Simulation summary

| Compound | Space group | Case | Method | Remark | Axial ¹⁸¹Ta hyperfine coupling b (A∥ = a + 2b) [MHz] |
|---|---|---|---|---|---|
| monoclinic ZrO2 | P21/c | Al on Zr's site next to Ta on Zr's site, charge -1, spin 1/2, about C1 symmetry, nucleus: Ta with 7 O at 2.02 to 2.23 Å, part of the defect and with the most spin | DD-PBE0 on HSE06 geometries | transition-metal guests' couplings missed their lab check; the orbital term is left out, and may be large; the isotropic part lacks core polarization | 70.4 |
| polar orthorhombic HfO2 | Pca2_1 | Ta_{Hf} defect, charge -2, spin 1/2, about C1 symmetry, nucleus: Ta with 6 O at 2.06 to 2.37 Å, part of the defect and with the most spin | DD-PBE0 on HSE06 geometries | transition-metal guests' couplings missed their lab check; this charge is never the stable one; the electron may be partly the host's own; the orbital term is left out, and may be large; the isotropic part lacks core polarization | 47.2 |